First-principles data

Q: What does M11 give for AlIn5As4Sb2 (space group No. 25) (shear strain of +3.6% between the [010] and [100] directions)?
A: The calculated smallest direct gap is 4.340 eV.

Q: What does B1WC give for SnGeAs4Te8 (space group No. 12) (remark: doubtful)?
A: The calculated smallest direct gap is 0.629 eV.